Simulation summary

- C (Fd-3m), F on C's site: DD-RSH-CAM distance from the F atom to its nearest neighbour, C (charge +1) 1.36 Å, displacement of the F atom from the lattice site (charge +1) 0.39 Å, distance from the F atom to its nearest neighbour, C (charge 0) 1.32 Å, displacement of the F atom from the lattice site (charge 0) 0.44 Å, distance from the F atom to its nearest neighbour, C (charge -1) 1.30 Å, displacement of the F atom from the lattice site (charge -1) 0.49 Å